DFT results

crystal	symmetry	system	functional	remark	result
tetragonal Pd₄Te	P4̄2₁c	-	HSE06	-	calculated energy band gap 0.00 eV
TiO2-II	Pbcn	Ag substituting for Ti, 25% Ag	r2SCAN	-	unit-cell parameter a 4.577 Å; b-axis length 5.604 Å; lattice parameter c 4.973 Å; average nearest-neighbor distance at the 6-coordinate dopant site 2.070 Å; relative change in volume per atom 3.988 %
monoclinic AlAsB₅P₅	Pm	neutral missing B atom (v_{B}) (site 5 of 5), 24-atom supercell	r2SCAN	-	average outward displacement of the defect's nearest neighbors 0.017 Å; largest displacement magnitude among host-lattice atoms 0.244 Å
Pd4Ag3Te	I4/mmm	neutral Ag-on-Pd antisite, 32-atom cell, from the pure elements	HSE06	doubtful: it includes the strain energy of another functional's geometry	E_f 0.52 eV